First-principles data

With PBEsol, we obtain for BiAl2BO6 (space group C2) a mean nearest-neighbour (NN) distance of boron for a coordination number of 3 of 1.478 angstrom and a mean nearest-neighbour (NN) distance of aluminum for a coordination number of 3 of 1.769 angstrom.